Calculated properties

In6AgSr2 (C2/m) / r2SCAN / states at the Fermi level 0.34 per eV per atom
In2IrLa3 (Cmmm) / r2SCAN / electrons per atom (filled shells, In 5s) 1.2 / band centre from the Fermi level (filled shells, In 5s) -5.24 eV / electrons per atom (filled shells, In 5p) 2.0 / band centre from the Fermi level (filled shells, In 5p) -1.59 eV
Rh3Y2Si5 (C2/c) / r2SCAN / elastic constant (C44) 81.1 GPa / elastic constant (C55) 74.6 GPa / elastic constant (C66) 94.0 GPa / elastic constant (C15) 16.8 GPa / elastic constant (C25) -0.9 GPa / elastic constant (C35) 0.1 GPa
ZrRh2Si (Cmcm) / r2SCAN / colour CIELAB (L*) 79 / colour CIELAB (a*) 0.00 / colour CIELAB (b*) 3 / colour CIELAB (C*) 3